DFT results

* Ba2N6BrF (Pm): HSE06 average distance from the F site to its 16 nearest neighbors 3.523 Å